Calculated properties

Formula & System & Theory & Remark & Shift of the vacuum level by the adsorbate (relative to the adsorbate-free surface) [eV] \\
\hline
dried a-SiO$_{2}$ slab with a free OH coverage of 1.4 nm⁻² and strained Si exposed at the surface & reacted SiH3(NiPr2) (split into C6H16NSi (on O) and H (on Si)), coverage 0.69 per nm² & r2SCAN on r2SCAN+rVV10 geometries & one small patch, and a learned potential made the glass; the surface is metastable, as it has a lower form; other products may be lower & -0.44 \\